Calculations on K2PdF6 (space group P-3m1, #164) with r2SCAN+D3(BJ) yield a min. optical phonon freq. at Γ (imag. as negative) of 76.35 cm-1, an average high-frequency dielectric constant of 2.484, a polarization-averaged long-wavelength refractive index of 1.576 and a double refraction (ne − no) of -0.052.
Calculations on TiRuCu4 (space group F-43m, #216) with GGA-PBEsol yield a min. optical phonon freq. at Γ (imag. as negative) of 97.01 cm-1, a λe-ph of 0.401 and a mean free path of electrons at 300 K of 2.591 nm.
Calculations on Ag2Pt5Cu (space group I4/mmm) with PET-OMAD-S (machine-learned potential) yield a min. optical phonon freq. at Γ (imag. as negative) of 67.53 cm-1.
With GGA-PBEsol, we obtain for A15 Ti3Ir (space group Pm-3n, #223) (+3.6% biaxial strain in (001), no Poisson relaxation) a min. optical phonon freq. at Γ (imag. as negative) of 67.44 cm-1.